DFT results

| Crystal | Symmetry | Theory | Result |
|---|---|---|---|
| Tl2Hg3Te4 | C2/c | r2SCAN+rVV10 | stiffness coefficient c44 20.6 GPa; stiffness coefficient c55 10.1 GPa; stiffness coefficient c66 18.2 GPa; stiffness coefficient c15 2.4 GPa; stiffness coefficient c25 2.9 GPa; stiffness coefficient c35 -0.3 GPa |
| TiP3TeO12 | R3c, rhombohedral | DFT-r2SCAN | stiffness coefficient c11 186 GPa; stiffness coefficient c13 74.9 GPa; stiffness coefficient c33 62.9 GPa; stiffness coefficient c44 61.1 GPa; stiffness coefficient c14 -10.4 GPa |
| Ag(C4H4N2)(NO2) | C2/c, monoclinic | r2SCAN+rVV10 | stiffness coefficient c44 4.0 GPa; stiffness coefficient c55 13.0 GPa; stiffness coefficient c66 9.5 GPa; stiffness coefficient c15 11.4 GPa; stiffness coefficient c25 9.2 GPa; stiffness coefficient c35 1.3 GPa |
| BaPt2GeBi | P21/m, monoclinic | DFT-r2SCAN | stiffness coefficient c11 114 GPa; stiffness coefficient c12 79.4 GPa; stiffness coefficient c13 66.3 GPa; stiffness coefficient c22 132 GPa; stiffness coefficient c23 76.4 GPa; stiffness coefficient c33 116 GPa |